Calculated properties

P-3m1 Sb2Te(0001)/I-42d CaGeN2(110) by r2SCAN+rVV10 (remark: this method failed a lab check: work of separation) → work of separation 0.61 J/m²
Al3Sc(111) on V-ended V2AlC(0001) (211 MAX structure) by r2SCAN+rVV10 → work of separation 3.96 J/m², work of adhesion (at most twice the metal's surface energy) 3.00 J/m², contact angle 0 degrees, spacing 2.25 Å